Calculations on tetragonal La2PbS4 [No. 122] with r2SCAN + SOC yield a valence-band spin-splitting energy of 6 meV and a conduction band spin-splitting energy of 11 meV.
With HSE06, we obtain for tetragonal CdK3Br5 [No. 140] a calculated lowest direct bandgap of 4.06 eV and a calculated band gap including spin-orbit coupling of 3.92 eV.